Computed values

Within DFT (PBE), GaInS3 (R3c) is found to have a Voigt–Reuss–Hill shear modulus of 17.12 GPa, a Young's modulus E in the Hill approximation of 47.46 GPa, a single-crystal elastic constant C11 of 115.4 GPa, a single-crystal elastic constant C12 of 72.17 GPa, a single-crystal elastic constant C13 of 37.81 GPa and a single-crystal elastic constant C33 of 105.1 GPa.